Formula & Space group & System & Functional & Remark & Total (electronic + ionic) dielectric constant & experiment \\
\hline
MgZn$_2$PBr$_3$ & Pm, #6 & - & PBEsol & - & 8 & - \\
LiSb$_3$O$_4$Br$_2$ & Amm2, #38 & constrained to the LiSb$_3$O$_4$Cl$_2$ lattice & r2SCAN & - & 32 & - \\
Cs$_2$SiS$_3$ & C2/m, #12 & uniaxial strain ε = -2.25% along [010] & PBEsol & - & 8 & - \\
SnTaSbO6 & C2 & - & r2SCAN & - & 23 & - \\
Ba2AlNbO6 & Fm-3m & - & PBEsol & - & 26 & - \\
HfTi$_2$SiC$_4$ & P3m1, #156 & biaxially strained by +0.8% in the (0001) plane & r2SCAN+D3(BJ)-ATM & doubtful & 23 & - \\
PdF$_4$ & Fdd2, #43 & biaxially strained by +0.8% in the (001) plane & PBEsol & doubtful & 6 & - \\
RbMg2BO3Br2 & R32 & - & r2SCAN & - & 4 & - \\
BaMg$_2$AsBi & P3m1, #156 & - & PBEsol & doubtful & 19 & - \\
CaMg$_2$H$_6$ & P4/mmm, #123 & biaxially strained by +1.6% in the (110) plane & LDA & - & 13 & - \\
Cd$_2$TiSe$_2$S$_2$ & Fmm2, #42 & constrained to the Cd$_2$SnSe$_2$S$_2$ lattice & PBEsol & - & 13 & - \\
Sr2GaBiO6 & C2/m & on the lattice of Sr2AuBiO6 & r2SCAN & doubtful & 16 & - \\
KLaSrF$_6$ & P3, #143 & - & r2SCAN & doubtful & 11 & - \\
YOF & P4/nmm & - & PBEsol & - & 23 & - \\
Na$_2$SnGeCl$_6$ & R3, #146 & uniaxial strain ε = -1.5% along [1-100] & PBEsol & - & 11 & - \\
Ba3Ca3SeS5 & Cm & - & r2SCAN & - & 12 & - \\
double perovskite NaLa$_2$TaO$_6$ & - & biaxially strained by -2.4% in the (010) plane & r2SCAN & - & 23 & - \\
CuBS2 & I-42d & -1% uniaxial strain along [110] & r2SCAN & - & 9 & - \\
scheelite LuVO$_4$ & - & biaxially strained by -1% in the (110) plane & PBEsol & - & 17 & - \\
BaSr2Ca2O5 & C2/m & - & r2SCAN & - & 25 & - \\
TaNb$_2$N$_5$ & Cmc2$_1$, #36 & - & PBEsol & doubtful & 56 & - \\
K$_2$CdSiS$_4$ & C2, #5 & - & PBEsol & doubtful: it relaxed to a cell whose proportions differ from the given one's by over 8% & 11 & - \\
HfSi2C3 & P3m1 & - & PBEsol & doubtful & 16 & - \\
ferroelectric LiNbO3 & R3c & +3.6% shear strain between [0001] and [1-100] & PBEsol & - & 37 & unstrained LiNbO3 (R3c): static permittivity = 28 (single crystal, along polar axis) \\
La$_3$YIn$_4$O$_{12}$ & Pm, #6 & - & PBEsol & - & 26 & - \\
Ba$_3$In$_2$O$_6$ & I4/mmm, #139 & biaxially strained by -2% in the (110) plane & PBEsol & - & 27 & - \\
ZrMo$_2$O$_8$ & C2/c, #15 & uniaxial strain ε = -2.4% along [010] & PBEsol & - & 14 & - \\
3R delafossite YCuO$_2$ & - & uniaxial strain ε = -1% along [11-20] & r2SCAN & - & 10 & - \\
Li$_2$GeSe$_2$Te & Imm2, #44 & biaxially strained by +1.5% in the (001) plane & r2SCAN & - & 8 & - \\
Mg2SnGeN4 & I-4 & - & r2SCAN & - & 9 & - \\
Rb$_2$TeCl$_4$I$_2$ & I4/mmm, #139 & pressurized to 4.5 GPa & r2SCAN & - & 9 & - \\
CaSnF$_6$ & P312, #149 & pressurized to 4 GPa & r2SCAN & - & 6 & - \\